Calculated properties

InGaS₃ (space group Cmc2₁, orthorhombic), S vacancy, 4a site at x = 0, y = 0.06, z = 0.71, growth conditions giving the lowest defect formation energy
functional: r2SCAN+rVV10 with HSE06 band edges
remark: further charges may be stable
formation energy with Fermi level at valence band top (charge +2): -1.21 eV
formation energy with Fermi level at valence band top (charge +1): 0.69 eV
formation energy with Fermi level at valence band top (charge 0): 1.93 eV
formation energy with Fermi level at valence band top (charge -1): 4.40 eV
formation energy with Fermi level at valence band top (charge -2): 6.94 eV

Ho₀.₂₅Gd₀.₇₅TaO₄ (space group P2/c, monoclinic), disordered solid solution
functional: DFT-r2SCAN
mean sizes of spin moments in atomic spheres without the 4f moments of Ho (Gd): 6.87 μB

CaYRhPd (space group F-43m, cubic)
functional: DFT-r2SCAN
volume: 20.4 Å³ per atom

melilite-type Sr₂MgGe₂O₇, N incorporated on the O sublattice, 2c lattice site at (0, 0.5, 0.82) in reduced coordinates
functional: r2SCAN with HSE06 band edges
zero phonon line (electron capture at charge 0): 3.08 eV
relaxation energy (electron capture at charge 0): 1.15 eV
mean phonon energy (electron capture at charge 0): 59 meV
lower bound on the Huang Rhys factor (electron capture at charge 0): 19.4
classical barrier to nonradiative capture (electron capture at charge 0): 0.82 eV
emission peak if radiative (electron capture at charge 0): 1.94 eV

RbMg(CO₃)F (10-10) (space group P-62m, hexagonal), O-terminated, with Rb beneath, from the bulk band edges
functional: DFT-r2SCAN
ionization energy: 6.51 eV

triclinic CaGe₂O₅, Ge on the Ca site
functional: r2SCAN with HSE06 band edges
remark: further charges may be stable
zero phonon line (electron capture at charge +2): 2.52 eV
relaxation energy (electron capture at charge +2): 1.60 eV
mean phonon energy (electron capture at charge +2): 47 meV
lower bound on the Huang Rhys factor (electron capture at charge +2): 33.7
classical barrier to nonradiative capture (electron capture at charge +2): 0.13 eV
emission peak if radiative (electron capture at charge +2): 0.92 eV

LaZnAsO (space group R-3m), (0001) surface, ending in Zn over As, from the bulk band edges
functional: DFT-r2SCAN
ionization energy: 4.61 eV

cubic zinc indium sulfide, electron trapped by its own lattice distortion
functional: DFT-r2SCAN
remark: no self-trapped carrier was found
trapping energy: 0.00 eV